compound, system, theory, remark, result
H₂O_ads on cobalt (0001), -, RPBE//rev-vdW-DF2, the same calculation in rev-vdW-DF2 missed its lab check, adsorption energy ΔE_ads (exothermic negative) -0.05 eV
the gas-phase dissociation ZnCl(OEt)⁻ → Zn(OEt) + Cl⁻, -, ωB97M-V//ωB97X-D3(BJ), not checked against measurements, ΔE of dissociation at 0 K 1.70 eV
an isolated pair of neutral He and Mg atoms, lowest electronic state found, scalar-relativistic r2SCAN, -, energy of the second-lowest electron configuration found relative to the lowest at r = 0.25 Å 0.59 eV; energy of the second-lowest electron configuration found relative to the lowest at r = 0.3 Å 0.64 eV; energy of the second-lowest electron configuration found relative to the lowest at r = 0.35 Å 0.60 eV; energy of the second-lowest electron configuration found relative to the lowest at r = 0.4 Å 0.41 eV; energy of the second-lowest electron configuration found relative to the lowest at r = 0.45 Å 0.06 eV; energy of the second-lowest electron configuration found relative to the lowest at r = 0.5 Å 0.33 eV
gas-phase reaction Hf(CH3)2Cp2 + HOSiH2OSiH2OH → Hf(OSiH2OSiH2OH)(CH3)Cp2 + CH4, second reactant: a molecular model of a pair of neighbouring silanols; surface modeled: silica, ωB97X-D3(BJ), -, molar reaction entropy ΔrS at T = 298 K and p = 1 bar -64.0 J/(mol K); reaction zero-point energy change ΔE_ZPE 3.5 kJ/mol
GaN, "N_Ga center, total spin moment of 1 μB in the +3 charge state and 0 μB in the +2 charge state", HSE06, "such barriers missed their lab check, and real ones can be far lower", "Eb,n (classical, CC diagram, q = +3 before capture) 2.14 eV; Eb (Marcus), electron capture, q = +3 1.80 eV; classical thermal barrier for hole capture from the 1D configuration-coordinate model, starting charge state +2 0.06 eV; non-radiative hole-capture barrier by Marcus theory, starting from charge state +2 0.06 eV"
one Rh atom on free-standing pristine monolayer 1T-HfS2, -, rev-vdW-DF2 on r2SCAN+rVV10 geometries, the same calculation in r2SCAN+rVV10 missed its lab check, "E_sheet + E_free atom − E_sheet+atom at the most stable site 4.64 eV; energy at the top of the pass-through barrier, relative to the atom far from the sheet -2.34 eV"
adsorbed TiI₄ on the silicon-terminated (111) surface of C54-phase TiSi₂ already bearing 10.3 chlorine adatoms per square nanometer, cell cross-section 1.36 nm^2, rev-vdW-DF2, the surface itself rearranges; the layer rearranges into a lower form than its reference; it may split as it lands; the layer has a lower arrangement that the search missed; may include a further rebuilding of the surface, Bader charge on the adsorbate (net) 0.05 e; ΔΦ_ads -0.05 eV; upper end of the adsorbate's harmonic vibrational spectrum 322 cm^-1
one Cl atom replacing one O atom in amorphous In-Ga-Zn oxide (In:Ga:Zn atomic ratio 5:1:6), "O site originally coordinated by two Zn (1.90, 1.93 Å) and one In (2.09 Å), Fermi level at the CBM, referenced to ½Cl₂ and ½O₂", r2SCAN, "a learned potential made the glass; not checked against measurements; one site in one model; the ion has left its site, so it's more like an interstitial near a neutral vacancy; in a larger cell the conduction band may take its electrons; includes a lasting rearrangement of the glass", formation energy at charge -1 3.40 eV
gas-phase reaction Hf(vinyl)(OMe)3 → HfH(OMe)3 + C2H2, -, ωB97M-V//PBE0-D3(BJ), not checked against measurements, "ΔH_298K for the reaction 175.3 kJ/mol; reaction Gibbs energy, ΔrG, at T = 298 K and p = 1 bar 136 kJ/mol; reaction Gibbs energy, ΔrG, at T = 500 K and p = 1 bar 106 kJ/mol; reaction Gibbs energy, ΔrG, at T = 700 K and p = 1 bar 76 kJ/mol"
reaction Ti(CH3CH(CH2)CH3)Cl3* + H* → TiCl3* + CH3CH(CH3)CH3* on Al-terminated γ-TiAl(110), -, r2SCAN+rVV10//rev-vdW-DF2, the same calculation in rev-vdW-DF2 missed its lab check; a much lower path may exist; the slab's lower magnetic state isn't used, activation energy Ea (reference: reactants adsorbed separately) 1.37 eV
gaseous (SiCl3)2O, name: hexachlorodisiloxane, binary-encounter-Bethe (BEB) theory on Hartree-Fock orbitals with an ωB97M-V threshold, not checked against measurements, peak position of the electron-impact ionization cross section 75 eV
acetylacetone dissociation (Hacac* → acac* + H*) on Rh(111), "Hacac: acetylacetone (enol), acac: acetylacetonate", RPBE//rev-vdW-DF2, not checked against measurements, reaction energy for separately adsorbed reactants and products -0.06 eV